{"compound": "C1 Hf8 N5", "space_group": "Cm, monoclinic", "system": "Oᵢ⁰ center, 28-atom simulation cell", "method": "r²SCAN", "electronic density of states near the Fermi level (within about 0.4 eV) [states/eV per atom]": 0.394}
{"compound": "Cu2 Ir1 Ni2 Ta1", "space_group": "Imm2, orthorhombic", "method": "MS-PBEl", "electronic density of states near the Fermi level (within about 0.4 eV) [states/eV per atom]": 0.725, "mixing energy relative to TaIrCu₄ and TaIrNi₄ in the F4̄3m structure [meV per atom]": 23.17}
{"compound": "Ge1 La1 Se1 Y1", "space_group": "R3m, rhombohedral", "method": "GGA-PBEsol", "electronic density of states near the Fermi level (within about 0.4 eV) [states/eV per atom]": 0.358}
{"compound": "Hf2 Pt2 Se5 Te3", "space_group": "Pm, monoclinic", "method": "r2SCAN+D3(BJ)", "electronic density of states near the Fermi level (within about 0.4 eV) [states/eV per atom]": 0.198}